Calculations on Tl$_2$CdBr$_4$ [#55] with r²SCAN+rVV10 shifted to the HSE06 gap yield a direct optical absorption onset E$_{onset}$ at 1 μm⁻¹ of 3.72 eV, a calculated absorption onset energy minus bandgap of 0.20 eV, a direct optical absorption onset E$_{onset}$ at 10 μm⁻¹ of 4.34 eV, an α at 589 nm (direct transitions only) of 0.00 per μm and a theoretical maximum power conversion efficiency of a 0.5 μm thick solar cell from direct absorption of 0.4 %.